| Compound | Space group | Functional | Remark | Result | lab value |
|---|---|---|---|---|---|
| Nb3Te4(12-30) slab | P63/m | r2SCAN+rVV10 | - | surface formation energy 0.78 J/m^2 | - |
| C2Mn2Mo | Cmcm | DFT (r2SCAN) | - | ΔH_f 0.05 eV per atom | - |
| Co3RhSi2 | P-62m | DFT (r2SCAN) | - | net magnetic moment μ 0.52 μB per atom | - |
| Fe3Rh4(3-2-12) slab | R-3 | DFT (r2SCAN) | - | surface formation energy 2.14 J/m^2 | - |
| Cu2O6Ru | P42/mnm | DFT (r2SCAN) | - | crystal density 6.09 g cm⁻³; decomposition energy ΔE_d (compound minus competing phases) 78 meV per atom; cohesive energy (E_coh) 4.14 eV per atom; electronic density of states at the Fermi level N(E_F) 0.18 per eV per atom | - |
| F4Fe3O2 | P42/mnm | DFT (r2SCAN) | - | bulk modulus B 148 GPa | - |
| Co3Ga4 | P4/mmm | DFT (r2SCAN) | - | max. atomic moment 1.09 Bohr magnetons; μ_0M_s 0.00 T; unsigned degree of spin polarisation at E_F 0.00 %; ferromagnetic stabilization energy relative to the lowest competing magnetic order -31 meV per magnetic atom | - |
| CN3P | R-3m | r2SCAN+rVV10 | - | crystal density 2.21 g cm⁻³; decomposition energy ΔE_d (compound minus competing phases) 81 meV per atom; cohesive energy (E_coh) 5.31 eV per atom | - |
| CdZn3As2I2 | C2 | hybrid DFT (HSE06) | - | volume per atom 29.5 Å³ per atom | - |
| BiInTe | P-3m1 | optB86b-vdW | - | crystal density 6.93 g cm⁻³; decomposition energy ΔE_d (compound minus competing phases) 32 meV per atom; electronic density of states at the Fermi level N(E_F) 0.10 per eV per atom | - |
| NiAuB | P4/nmm | DFT (r2SCAN) | - | calculated bandgap energy 0.00 eV | - |
| Ti2SnO6 | P2/c | r2SCAN+rVV10 | - | volume per atom 10.7 Å³ per atom | - |
| inverse spinel Fe2MnO4(001) slab | P4122 | r2SCAN+U | may be polar | surface formation energy 1.19 J/m^2 | - |
| wurtzite MnO | P63mc | r2SCAN+U | - | max. atomic moment 4.01 Bohr magnetons; μ_0M_s 0.00 T; ferromagnetic stabilization energy relative to the lowest competing magnetic order -138.6 meV per magnetic atom | MnO (Fm-3m): ordered moment 5 μB (for Mn, neutron diffraction) |
| BaCo2O4 | I41/a | DFT (r2SCAN) | - | maximum altermagnetic splitting ΔE_max 0.45 eV; average altermagnetic (AM) splitting of opposite-spin bands 0.076 eV; stabilization energy of the best altermagnetic state over the best non-altermagnetic state 11.0 meV per magnetic atom | - |
| Ga2HfN5Ta | Pca21 | DFT (r2SCAN) | - | crystal density 9.13 g cm⁻³; decomposition energy ΔE_d (compound minus competing phases) 76 meV per atom; cohesive energy (E_coh) 5.96 eV per atom | - |
| MoSi3 | I4/mmm | DFT (r2SCAN) | - | net magnetic moment μ 0.00 μB per atom | - |
| MoO4Ta | P-421m | r2SCAN+U | - | stabilization energy of the best altermagnetic state over the best non-altermagnetic state -3.3 meV per magnetic atom | - |
| MoSnTi2 | F-43m | a learned potential, on a structure that the potential relaxed and DFT didn't | - | MLIP-relaxed volume (no DFT relaxation) 17.07 Å³ per atom; E_f (MLIP energy and geometry, not DFT-relaxed) -0.135 eV per atom; energy relative to competing phases from a machine-learning potential, on a geometry optimized with the potential but not with DFT 226 meV per atom | - |
| AlBiO4 | I41md | DFT (r2SCAN) | - | volume per atom 11.2 Å³ per atom | - |
| AlO5W | Pc | HSE06+D3 | - | calculated bandgap energy 1.71 eV | - |
| Cr2O3 | P6322 | r2SCAN+U | - | ΔH_f -2.33 eV per atom | Cr2O3 (R-3c): formation enthalpy -1140 kJ/mol |
| As5Cu2KLiMn5 | P4/nmm | DFT (r2SCAN) | - | max. atomic moment 3.89 Bohr magnetons; μ_0M_s 0.00 T; unsigned degree of spin polarisation at E_F 0.00 %; ferromagnetic stabilization energy relative to the lowest competing magnetic order -331 meV per magnetic atom | - |
| Cs3RbPb2Sn2 | C2 | r2SCAN+rVV10 | - | calculated bandgap energy 0.95 eV | - |
| AlCuInTe4 | Pmma | r2SCAN+rVV10 | - | net magnetic moment μ 0.00 μB per atom | - |
| Cr2NbO6 | Fdd2 | r2SCAN+U | - | crystal density 5.19 g cm⁻³; decomposition energy ΔE_d (compound minus competing phases) 19 meV per atom | - |
| BS3SeV | C2/m | r2SCAN+rVV10 | - | ΔH_f -0.66 eV per atom | - |
| Cu3GdO3 | Pnna | DFT (r2SCAN) | - | max. atomic moment 6.85 Bohr magnetons; μ_0M_s 0.00 T; ferromagnetic stabilization energy relative to the lowest competing magnetic order -4 meV per magnetic atom | - |
| O3RuTl | P-31c | DFT (r2SCAN) | - | volume per atom 16.8 Å³ per atom | - |
| Pd6GaSb2 | P-62m | DFT (r2SCAN) | - | volume per atom 16.5 Å³ per atom | - |
| FeLiO7P2 | P-1 | DFT (r2SCAN) | - | ΔH_f -2.25 eV per atom | - |
| KIn3Al4Se8 | P1 | r2SCAN+rVV10 | the crystal is unstable | ΔE for loss of solid elemental Se 1.57 eV per Se atom | - |